Calculated properties

CaRu₂GeSi [#107] by r2SCAN → absorptive part of the interband relative permittivity at 0.5 eV 26, absorptive part of the interband relative permittivity at 0.75 eV 38, absorptive part of the interband relative permittivity at 1 eV 35, absorptive part of the interband relative permittivity at 1.25 eV 24, absorptive part of the interband relative permittivity at 1.5 eV 17, absorptive part of the interband relative permittivity at 2 eV 15
SrAg₅Ga₂ [#71] by r2SCAN → absorptive part of the interband relative permittivity at 3 eV 4.5, absorptive part of the interband relative permittivity at 5 eV 5.2
Ti₃CuAl₂C [#227] by r2SCAN → absorptive part of the interband relative permittivity at 3 eV 15, absorptive part of the interband relative permittivity at 5 eV 11
MgMn₂C [#194] by r2SCAN → absorptive part of the interband relative permittivity at 3 eV 10, absorptive part of the interband relative permittivity at 5 eV 9.4
Sr₂Mg₆Ga₃ [#189] by r2SCAN → absorptive part of the interband relative permittivity at 3 eV 11, absorptive part of the interband relative permittivity at 5 eV 2.7
HfPtAu [#107] by r2SCAN → absorptive part of the interband relative permittivity at 3 eV 15, absorptive part of the interband relative permittivity at 5 eV 17
Rh4Sn3Bi [Pm] by r2SCAN → absorptive part of the interband relative permittivity at 0.5 eV 18, absorptive part of the interband relative permittivity at 0.75 eV 20, absorptive part of the interband relative permittivity at 1 eV 36, absorptive part of the interband relative permittivity at 1.25 eV 26, absorptive part of the interband relative permittivity at 1.5 eV 23, absorptive part of the interband relative permittivity at 2 eV 16
SrCu₂ZnAl [#44] by r2SCAN → absorptive part of the interband relative permittivity at 3 eV 6.0, absorptive part of the interband relative permittivity at 5 eV 4.2
Ba₂Sn₃Sb [#69] by r2SCAN → absorptive part of the interband relative permittivity at 0.5 eV 32, absorptive part of the interband relative permittivity at 0.75 eV 40, absorptive part of the interband relative permittivity at 1 eV 24, absorptive part of the interband relative permittivity at 1.25 eV 17, absorptive part of the interband relative permittivity at 1.5 eV 14, absorptive part of the interband relative permittivity at 2 eV 15
ordered Ba₀.₅Ca₀.₅AuP [#164] by r2SCAN → absorptive part of the interband relative permittivity at 0.5 eV 14, absorptive part of the interband relative permittivity at 0.75 eV 12, absorptive part of the interband relative permittivity at 1 eV 7.0, absorptive part of the interband relative permittivity at 1.25 eV 5.8, absorptive part of the interband relative permittivity at 1.5 eV 8.1, absorptive part of the interband relative permittivity at 2 eV 11
Sc₃OS [#63] by r2SCAN → absorptive part of the interband relative permittivity at 0.5 eV 29, absorptive part of the interband relative permittivity at 0.75 eV 30, absorptive part of the interband relative permittivity at 1 eV 28, absorptive part of the interband relative permittivity at 1.25 eV 18, absorptive part of the interband relative permittivity at 1.5 eV 16, absorptive part of the interband relative permittivity at 2 eV 12
LaRhAuAl₂ [#129] by r2SCAN → absorptive part of the interband relative permittivity at 0.5 eV 65, absorptive part of the interband relative permittivity at 0.75 eV 46, absorptive part of the interband relative permittivity at 1 eV 43, absorptive part of the interband relative permittivity at 1.25 eV 30, absorptive part of the interband relative permittivity at 1.5 eV 22, absorptive part of the interband relative permittivity at 2 eV 16